compound & space group & case & functional & remark & E_vac − E_CBM [eV] & expt. \\
\hline
β-silicon carbide & - & (110) facet, 12.3 Å layer with hydrogen surface passivation & optB88-vdW & - & 3.33 & - \\
cubic magnesium stannide & - & (111) facet, film thickness 11.8 Å & PBEsol & - & 3.30 & - \\
o-hafnium dioxide & Pca21 & (100) facet, film thickness 7.8 Å & HSE06@PBE & - & 2.42 & HfO2 (phase not stated): electron affinity = 2.7 eV \\
2H-NbLiS2 & - & (11-20) facet, film thickness 8.3 Å & PBEsol & - & 4.06 & - \\
GaIn5Te6 & - & freestanding sheet & PBE & - & 3.94 & - \\
TaS2 & - & neutral S vacancy in a sheet, under +4% of biaxial strain in its plane, 36-atom cell & HSE06 & doubtful: the k-mesh, or the interpolation on it, may be too coarse & 5.63 & - \\
tetragonal yttrium oxychloride & - & (100) facet, film thickness 9.8 Å & PBEsol & - & 1.22 & - \\
orthorhombic ordered AgCl0.6Br0.4 & Immm & (100) facet, film thickness 5.9 Å & LDA & - & 5.32 & - \\
chalcopyrite CuGaSe2 & I-42d & (110) surface, 7.8 Å film & PBE & - & 3.85 & CuGaSe2 (I-42d): electron affinity = 4 eV \\
alpha-tellurium dioxide & - & (001) facet, film thickness 9.3 Å & PBEsol & - & 2.90 & - \\
rock-salt ScN & Fm-3m & (001) surface, 6.8 Å film & WC & - & 3.42 & - \\
rhombohedral NaSbSSe & R3m & (11-20) facet, film thickness 6.1 Å & PBE & - & 4.00 & - \\
tetragonal thorium oxysulfide & P4/nmm & (100) facet, film thickness 7.9 Å & HSE06 & - & 2.33 & - \\
rhombohedral ordered Ga0.6Al0.4P & R3m & (11-20) facet, film thickness 5.8 Å & PBEsol & - & 5.08 & - \\
wurtzite boron nitride & - & (11-20) facet, film thickness 7.6 Å & r²SCAN & - & 2.33 & BN (cubic, F-43m): electron affinity = -0.3 eV \\
tetragonal ordered Cd0.2Zn0.8Te & I-4m2 & (100) facet, film thickness 6.6 Å & PBE & - & 3.60 & - \\